DFT results

According to HSE, Zn(Mn) in LaYMn₄Si₄ [P4/mmm] (1/12 substitution) has a N(E) within ~0.4 eV of E_F of 0.275 states/eV per atom, an electron spin polarization in an energy window around E_F of -32.97 %, a total magnetization of the cell of 43.78 μB and a maximum atom-resolved spin moment of 4.139 μB.
At the r2SCAN+SOC level, As(Si) in Ba₂Pt₅Si [I4mm] (1/4 substitution) shows a N(E) within ~0.4 eV of E_F of 0.326 states/eV per atom.
At the r²SCAN level, Ba₂AuSe [Cmcm] shows a N(E) within ~0.4 eV of E_F of 0.576 states/eV per atom.
According to r2SCAN+D3(BJ), V₂Te [P4/nmm] has a N(E) within ~0.4 eV of E_F of 0.765 states/eV per atom.
At the r²SCAN level, V(In)⁰ (site 2 of 3) in In₃NAsSb [Cm] (supercell of 36 atoms) shows a N(E) within ~0.4 eV of E_F of 0.156 states/eV per atom.
At the HSE level, Zr(Ga)⁰ in Zr₃GaC₂ [P6₃/mmc] (supercell of 36 atoms) shows a N(E) within ~0.4 eV of E_F of 0.215 states/eV per atom.
According to r2SCAN+SOC, Rh(Ga)⁰ in RuRhGa₂ [P4/mmm] (supercell of 32 atoms) has a N(E) within ~0.4 eV of E_F of 0.438 states/eV per atom.
At the r²SCAN level, Ta(Zr) (12-fold site) in Zr₅Te₄ [I4/m] (4% Ta substitution) shows a N(E) within ~0.4 eV of E_F of 0.592 states/eV per atom.
At the GGA-PBEsol level, Nb2WVS8 [Pmm2] shows a N(E) within ~0.4 eV of E_F of 0.591 states/eV per atom.
At the r²SCAN level, Cd substituting for Tl in Li2Tl [Cmcm] (1 in 12) shows a N(E) within ~0.4 eV of E_F of 0.280 states/eV per atom.
At the HSE level, Hf₂Nb₂VC₅ [R3m] shows a N(E) within ~0.4 eV of E_F of 0.260 states/eV per atom.
At the r²SCAN level, Agᵢ⁰ in Ag₇Cu₂ [C2/m] (supercell of 36 atoms) shows a N(E) within ~0.4 eV of E_F of 0.241 states/eV per atom.
At the GGA-PBEsol level, Ti₄WAl₂C₃ [R3m] shows a N(E) within ~0.4 eV of E_F of 0.344 states/eV per atom.
At the HSE level, Te(S) in LaYPS [R3m] (1/7 substitution) shows a N(E) within ~0.4 eV of E_F of 0.304 states/eV per atom.
According to mBEEF, Ta2Nb2V3C7 [R-3m] has a N(E) within ~0.4 eV of E_F of 0.459 states/eV per atom.
According to WC, V₂Pd₃ [I4/mmm] has a N(E) within ~0.4 eV of E_F of 0.999 states/eV per atom.
At the revTPSS level, Pt₂CoPdNi₁₂ [Fmm2] shows a N(E) within ~0.4 eV of E_F of 1.449 states/eV per atom, an electron spin polarization in an energy window around E_F of -69.26 % and a maximum atom-resolved spin moment of 1.945 μB.
According to GGA-PBEsol, U₂Co₂In [P4/mbm] has a N(E) within ~0.4 eV of E_F of 2.024 states/eV per atom.
According to GGA-PBEsol, Ba2FeTaO6 [P4/mmm] (remark: not the ground state) has a N(E) within ~0.4 eV of E_F of 0.209 states/eV per atom, an electron spin polarization in an energy window around E_F of -45.85 % and a maximum atom-resolved spin moment of 3.262 μB.
According to HSEsol, Zr(Nb) (site 3 of 3) in Ta₇Nb₅ [Cmmm] (1/10 substitution) has a N(E) within ~0.4 eV of E_F of 1.151 states/eV per atom.
At the HSE12s level, CaNi₄O₈ [R3̄m] shows a N(E) within ~0.4 eV of E_F of 0.000 states/eV per atom and a maximum atom-resolved spin moment of 1.782 μB.
At the r²SCAN level, V(La)⁰ (next to 7 Ga and 4 La) in La₃Ga₃Al [P1̄] (supercell of 28 atoms) shows a N(E) within ~0.4 eV of E_F of 0.663 states/eV per atom.
At the r²SCAN level, BaSr₃Pd₂Au [R3m] shows a N(E) within ~0.4 eV of E_F of 0.586 states/eV per atom and an alloy formation enthalpy from the R3̄m parent compounds Sr₄Pd₂Au and Ba₄Pd₂Au of 10.14 meV/atom.
According to HSE, a neutral Y vacancy (site 2 of 2) in Y3MoC3 [Cmcm] (28-atom cell) has a N(E) within ~0.4 eV of E_F of 0.188 states/eV per atom.
At the HSE03 level, Ge(In) in Ca₂Au₃InAl₄ [P4̄m2] (1/4 substitution) shows a N(E) within ~0.4 eV of E_F of 0.345 states/eV per atom.
At the HSE level, Rb incorporated on the K sublattice in scheelite-type potassium perruthenate (1 in 4) shows a N(E) within ~0.4 eV of E_F of 0.006 states/eV per atom, a total magnetization of the cell of 4 μB and a maximum atom-resolved spin moment of 0.446 μB.
According to WC, V(O)⁰ (next to 1 Al and 1 Ti) in Sr₃Ti₂AlO₉ [P3̄m1] (supercell of 45 atoms) has a N(E) within ~0.4 eV of E_F of 0.252 states/eV per atom.
According to r2SCAN+rVV10, La2MnCo3As4 [P-4m2] (remark: not the ground state) has a N(E) within ~0.4 eV of E_F of 0.488 states/eV per atom, an electron spin polarization in an energy window around E_F of -25.97 % and a maximum atom-resolved spin moment of 3.917 μB.
According to HSE, Co(Ni) in Ni₄AgIn [F4̄3m] (1/16 substitution) has a N(E) within ~0.4 eV of E_F of 0.328 states/eV per atom, an electron spin polarization in an energy window around E_F of -12.50 %, a total magnetization of the cell of 10.9 μB and a maximum atom-resolved spin moment of 1.874 μB.
According to rVV10, NiAg₈ [I4/mmm] has a N(E) within ~0.4 eV of E_F of 0.426 states/eV per atom.
At the vdW-DF3-opt2 level, Y substituting for Hf in HfNb2C2 [C2/m] (1 in 7) shows a N(E) within ~0.4 eV of E_F of 0.365 states/eV per atom.
At the HISS level, V(In)⁰ in Mg₂InN [R3̄m] (supercell of 28 atoms) shows a N(E) within ~0.4 eV of E_F of 0.200 states/eV per atom.